Crystal & Symmetry & Case & Method & Remark & Mean electron mass [electron masses] \\
\hline
Zn2Ge2PAs3 & C2 & - & DFT (r2SCAN) & - & 0.07 \\
orthorhombic Ba2SnSeS6 & Pmn21, no. 31 & - & LAK & - & 0.36 \\
tetragonal Hf2FePtSb2 & I-42d, no. 122 & +1.2% biaxial strain in the (001) plane & AK13 & doubtful & 3.15 \\
monoclinic CdMnS2 & Cm, no. 8 & +1% biaxial strain in the (100) plane & SCAN & - & 0.25 \\
gahnite (zinc aluminate) & - & +1% uniaxial strain along [110] & LAK & - & 0.37 \\
orthorhombic chlorine & Pbca, no. 61 & at 4 GPa & r2SCAN+rVV10 & - & 0.94 \\
trigonal Cd2Be2SeTe3 & P3m1, no. 156 & - & SCAN+rVV10 & - & 0.17 \\
KMg4PAs2 & P4/mmm & at 3 GPa & DFT-LDA & - & 0.35 \\
GeSn2Zn3O6 & P4mm & at 2 GPa & rev-vdW-DF2 & - & 0.71 \\
rhombohedral KYIn2I6 & R3, no. 146 & - & hybrid DFT (HSE06) & doubtful & 1.62 \\
tetragonal K2TeAt6 & I4/m, no. 87 & - & DFT (r2SCAN) & - & 0.48 \\
triclinic GaSeS & P-1, no. 2 & - & r2SCAN+D3(BJ) & - & 0.22 \\
CTe2 & P42/mnm & at 0.5 GPa & rVV10 & doubtful: the gap is so narrow that the bands may be inverted & 0.51 \\
monoclinic C4MnNSe5 & C2/c, no. 15 & - & rVV10 & doubtful & 1.66 \\
orthorhombic CH3Cl3Sn & Pnma, no. 62 & at 3 GPa & rVV10 & - & 0.63 \\
tetragonal CdZn2HgSe4 & I-4, no. 82 & - & DFT (r2SCAN) & - & 0.08 \\
NaB6C & Amm2 & - & hybrid DFT (HSE06) & - & 0.35 \\
orthorhombic BaSrPb2Zn2N4 & Amm2, no. 38 & - & TM & - & 0.23 \\
tetragonal BaZrN2 & I-42d, no. 122 & - & DFT (r2SCAN) & - & 0.88 \\
monoclinic C10H22Cl4Se2Sn & C2/c, no. 15 & at 2 GPa & r2SCAN+D3(BJ) & - & 3.16 \\
rhombohedral CsClF6 & R-3m, no. 166 & - & DFT (PBEsol) & doubtful & 2.37 \\
trigonal GaAl3B2N6 & P3m1, no. 156 & at 10 GPa & DFT (PBEsol) & doubtful & 0.60 \\
rhombohedral Be2Cd3S4Te & R3m, no. 160 & - & hybrid DFT (HSE06) & - & 0.22 \\
Si3GeC2 & Cmc21 & +0.5% uniaxial strain along [100] & SCAN+rVV10 & - & 0.30 \\